* Mg2ZrTiO6 (space group #146): RPA@r2SCAN MgTiO3–MgZrO3 mixing energy (R3c endmembers as reference) 15.33 meV per atom